Calculated properties

- CdF2(111), reaction CdBr* + F* + SiBr4(g) → CdBr2* + SiFBr3(g) at a top Cd atom (originally bonded to 7 F), 1.50 nm² cell: ωB97M-V//r2SCAN+rVV10 (remark: not checked against measurements) reaction energy of the ligand's uptake -1.48 eV
- gaseous MnCp(CO)2(PH3), name: dicarbonyl(cyclopentadienyl)(phosphine)manganese: binary-encounter-Bethe (BEB) theory on Hartree-Fock orbitals with an ωB97M-V threshold (remark: not checked against measurements; its ionization threshold is unsure) total cross section for ionization by electron impact at 8 eV 0.108 Å², total cross section for ionization by electron impact at 10 eV 0.608 Å², total cross section for ionization by electron impact at 12 eV 1.47 Å², total cross section for ionization by electron impact at 15 eV 3.02 Å², total cross section for ionization by electron impact at 20 eV 7.19 Å², total cross section for ionization by electron impact at 30 eV 14.4 Å²
- Ni_Cu substitutional defect at the θ-CuAl<sub>2</sub> (211) twin interface, 1.36 solute atoms per nm²: PBEsol + Landauer transport (remark: the same calculation in r2SCAN missed its lab check on pure metals' clean boundaries; may include another fault beside the boundary; may not be converged) ΔRA relative to the clean boundary 0.010 fΩ m², RA product 0.877 fΩ m², R̄ 46.4 %, Landauer conductance per unit cross-sectional area 0.5290 ×10¹⁵ S/m²
- pristine (0001) facet of β-phase Si<sub>3</sub>N<sub>4</sub>, N atom (in C6H18N3Ti; bonded to 2 C and Ti) of reacted Ti(NMe2)4 (split into C6H18N3Ti (on N and Si) and C2H6N (on Si)), coverage 0.67 per nm²: HSE06 ΔSCF on r2SCAN+rVV10 geometries (remark: not checked against measurements; the surface is metastable, as it has a lower form; other products may be lower) N 1s core-level shift (CLS) referenced to N bonded to 2 C and Ti in a free Ti(NMe2)4 molecule 0.54 eV